Calculated properties

Compound  Symmetry  Case  Theory  Result  experiment
GeSe  -  Sb at the Se position in a sheet, -1% in-plane biaxial strain, 1 in 16 substituted  HSE03  computed largest energy gap near the Fermi level 1.331 eV; computed energy separation between the highest filled and lowest empty states 0.883 eV; net μ_spin per cell 1 Bohr magnetons; largest on-site spin moment 0.273 Bohr magnetons  -
ordered In₀.₅Al₀.₅P₀.₅As₀.₅  P3m1, No. 156  -  HSE06  computed band gap 1.42 eV  -
CrP₂Se₈V  C2, No. 5  -  LDA  net magnetic moment μ 0.40 Bohr magnetons per atom  -
NbGe2  P6222  (0001) surface, 9.1 Å film  PBE  surface energy per unit area 1.75 J/m2  -
(1 1 0)-oriented L10 AuPd surface  P4/mmm, No. 123  8.0 Å thick layer  CHGNet 0.3.0 (machine-learned potential)  surface energy per unit area 0.77 J/m2  -
(0 1 0)-oriented monoclinic HfO₂ surface  -  10.4 Å thick layer  PBEsol  computed band gap 1.99 eV  bulk HfO2 (monoclinic, P21/c): band gap 5.7 eV
(0 0 1)-oriented bcc Fe surface  Im-3m, No. 229  5.7 Å thick layer  r2SCAN  net magnetic moment μ 2.95 Bohr magnetons per atom  -
Ag4BrCl3  Pm-3m  -  PBEsol  average high-frequency dielectric constant 5.707; directionally averaged long-wavelength refractive index 2.389; Δn (ne − no) 0.000  -